DFT results

At the HISS level, an O vacancy with added N near the interface of monoclinic HfO2(001) on amorphous SiO2 (distance to interface 1 = 0.2 Å, in m-HfO$_2$) (remark: one site in one model; includes a wider rearrangement of the stack; the same calculation in HSE06 missed its lab check) shows a Fermi level above the monoclinic HfO$_2$ VBM at which charge states +3 and +2 have equal formation energy of 1.76 eV, a Fermi level above the monoclinic HfO$_2$ VBM at which charge states +2 and +1 have equal formation energy of 2.64 eV and a Fermi level above the monoclinic HfO$_2$ VBM at which charge states +1 and -1 have equal formation energy of 3.14 eV.